Calculated properties

G0W0@r2SCAN (with r2SCAN's spin-orbit coupling added) run on GaTeCl [Pnnm] finished: computed G0W0+SOC direct band gap = 3.38 eV, computed difference between the direct and fundamental band gaps (G0W0+SOC) = 0.00 eV
DFT-r2SCAN run on TiBeB4 [P6/mmm] finished: magnetization M = 0.00 μB per atom
r2SCAN+rVV10 run on YThTe4Cl [I4mm] finished: formation enthalpy = -1.43 eV/atom
r2SCAN+rVV10 run on NaSrPt2 [P-6m2] finished: magnetization M = 0.00 μB per atom
DFT-r2SCAN run on Th3Tc3Ga8 [Immm] finished: magnetization M = 0.00 μB per atom
DFT-HSE06 run on Ca2CuPS [P63/mmc] finished: computed minimum vertical gap between the valence and conduction bands = 2.16 eV
G0W0 with spin-orbit coupling run on AgScS2 [C222_1] finished: computed energy gap = 2.22 eV
DFT-PBEsol run on Cs2Zn2Te5 [C2/m] finished: mean atomic volume = 35.8 Å3/atom